Simulation summary

Formula & Symmetry & Case & measured & Theory & Remark & Result \\
\hline
lanthanum hafnium arsenide La4HfAs5 & I4 & substitutional Zn impurity at the As site (next to 2 Hf and 4 La), 1 in 15 & - & HISS & - & density of electronic states g(E) within roughly 0.4 eV on either side of the Fermi level 0.246 states/eV per atom \\
GaNaPH & Cmc2_1 & - & - & DFT (r2SCAN) & - & a-axis lattice constant 3.835 Å; b-axis lattice constant 6.639 Å; cell length c 10.70 Å; theoretical density 3.041 g/cm^3; avg. NN distance rNN 2.000 Å; avg. NN distance (Ga) 1.638 Å \\
As2OS2 & P1 & - & - & SevenNet-0+D3(BJ) (machine-learned potential) & - & Voigt–Reuss–Hill shear modulus 10.65 GPa; VRH Young's modulus 27.22 GPa; isotropic Poisson ratio (VRH) 0.278 \\
RuGa2 intermetallic & Fddd & - & band gap = 0.42 eV & hybrid DFT (HSE06) & - & theoretical E_gap 0.59 eV \\
MoNbSe3Te & P-3m1 & substitutional As impurity at the Se site (site 3 of 3), 1 in 18 & - & SOGGA11 & - & density of electronic states g(E) within roughly 0.4 eV on either side of the Fermi level 0.557 states/eV per atom \\
Ti2CrGa2 & P4/mbm & - & - & DFT (r2SCAN) & - & density of electronic states g(E) within roughly 0.4 eV on either side of the Fermi level 0.769 states/eV per atom; spin polarisation near the Fermi level -31.47 %; maximum atom-resolved spin moment 3.307 μB \\
potassium sodium ruthenium oxide KNaRu2O6 & C2/c & substitutional Li impurity at the Na site, 25% Li & - & hybrid DFT (HSE06) & not the ground state & a-axis lattice constant 8.019 Å; b-axis lattice constant 13.80 Å; cell length c 6.862 Å; mean dopant-site bond length (CN = 4) 2.131 Å; volume change per atom -1.710 % \\
strontium zirconium titanium oxide Sr2ZrTiO6 & I4/m & (100)-oriented surface, 11.2 Å film & - & DFT (r2SCAN) & - & ionization potential 6.36 eV \\
Ta2Ni3 intermetallic & P4/nmm & (100)-oriented surface, 7.8 Å film & - & BLYP & - & theoretical E_gap 0.00 eV \\
indium tin selenide InSnSe3 & P-31m & - & - & r2SCAN+D3(BJ) & - & volume 27.8 Å³ per atom \\
Fr2BeSe2 & Ibam & Al substituting for Be, 1 in 6 & - & hybrid DFT (HSE06) & doubtful: it includes the strain energy of another functional's geometry & energy of substitution 0.87 eV \\
Ir5CoAl4 intermetallic & P4/mmm & - & - & PET-OMat-S (machine-learned potential) & - & lowest zone-center optical phonon frequency (negative if imaginary) 63.01 cm⁻¹ \\